Q: What does OFR2 give for AgMg5 (space group P-62m)?
A: The ΔHf is -0.06 eV atom⁻¹.

Q: What does PET-MAD-S 1.6 (machine-learned potential) give for Be4ZrTi (space group Immm)?
A: The ΔHf is -0.15 eV atom⁻¹.

Q: What does PBEsol give for Na2CaSnBr6 (space group R3)?
A: The ΔHf is -1.59 eV atom⁻¹.

Task: estimate the r2SCAN result for CaAl2ZrO6 (space group R3).
Answer: ΔHf -3.39 eV atom⁻¹

Task: estimate the HSE06 result for AuAlSnS4 (space group I-4).
Answer: ΔHf -0.58 eV atom⁻¹

Q: What does SevenNet-0 (machine-learned potential) give for HfInSeS (space group R3m)?
A: The ΔHf is -1.08 eV atom⁻¹.

Task: estimate the vdW-DF3-opt1 result for TaNbRuN3 (space group Amm2) (remark: doubtful: it includes the strain energy of another functional's geometry).
Answer: ΔHf -0.78 eV atom⁻¹

Task: estimate the AM05 result for Nb3VC2Si2 (space group Pm) (remark: doubtful: it includes the strain energy of another functional's geometry).
Answer: ΔHf -0.55 eV atom⁻¹

Task: estimate the r2SCAN result for MgZnTl2F6 (space group Fm-3m).
Answer: ΔHf -2.71 eV atom⁻¹

Task: estimate the r2SCAN result for BeZnTe2 (space group I-42d).
Answer: ΔHf -0.51 eV atom⁻¹

Task: estimate the LDA result for Sc2ZnGeN4 (space group I-4).
Answer: ΔHf -1.24 eV atom⁻¹

Q: What does PBEsol give for Hf2RuRh (space group Fm-3m)?
A: The ΔHf is -0.78 eV atom⁻¹.